Computed values

crystal, space group, system, theory, remark, result
Ti2CoSb, P21/m, -, r2SCAN, -, Debye temperature derived from elastic moduli 384.8 K
Cu2ZnSi2, C2/m, +1% biaxial strain in the (001) plane, HSEsol, -, "near-Fermi-level density of states (DOS, window half-width ≈ 0.2 eV) 0.233 states/eV per atom; average in-plane normal stress (+ tensile, − compressive) 1.787 GPa"
antiperovskite Sr3SnO, Pm-3m, -2% biaxial strain in the (001) plane, r2SCAN, -, spectral reflectance at 589 nm 33.31 %; 589 nm refractive index 3.188; optical extinction coefficient at a wavelength of 589 nm 1.257; 193 nm refractive index 1.076; optical extinction coefficient at a wavelength of 193 nm 1.398
ThCu2Sb2, P-3m1, +0.75% biaxial strain in the (0001) plane, SevenNet-l3i5 (machine-learned potential), -, cell volume per atom 24 A^3/atom
C7H10Se5, P1, -, r²SCAN+rVV10, doubtful, c 7.232 Å
Pd2AgCu2In, P-6m2, -, PET-OMat-S (machine-learned potential), -, cell volume per atom 16 A^3/atom
In4Al2Sb3As3, P-4m2, -, PBEsol, -, elastic tensor component C44 32.53 GPa; Hill-averaged Poisson ratio 0.292; empirical-model Hv 3.811 GPa; isotropic aggregate VP 4.074 km s⁻¹; shear sound speed (polycrystalline) 2.208 km s⁻¹; Debye temperature derived from elastic moduli 237.4 K
ordered WAl0.5In0.5Se4, Cm, -, LAK, -, spectral reflectance at 589 nm 41.13 %; 589 nm refractive index 2.965; optical extinction coefficient at a wavelength of 589 nm 2.103; 193 nm refractive index 2.036; optical extinction coefficient at a wavelength of 193 nm 1.908